Calculated properties

With LDA, we obtain for FePtNi₂ (Pmmm, no. 47) (remark: doubtful) a DOS within ~0.2 eV of E_F of 1.195 states/eV per atom.